the intermediate in the aqueous cleavage of the Al-As bond of AlCl2(H2O)-AsH2 (a cluster model of AlAs) by acid hydrolysis with H3O⁺, 3 further explicit waters, etchant at 1 mol/L, hydrolysis; at this point: with the bond whole and no new group other than water on the metal
functional: B3LYP-D4/C-PCM
Al(central)–As(leaving) bond length: 2.652 Å